When an O atom (bonded to 2 Ga and 1 Zn; 3.82 Å from the defect) at interstitial H (charge -1; as H on metal; nearest metals Ga at 1.8 Å, In at 2.0 Å, Ga at 2.9 Å, In at 2.9 Å and In at 3.0 Å) in a-InGaZnO4 is calculated with LAK on r²SCAN geometries (remark: such values missed their lab check; a learned potential made the glass; usually not the lowest form at this charge), the ¹⁷O C_Q is 4.34 MHz.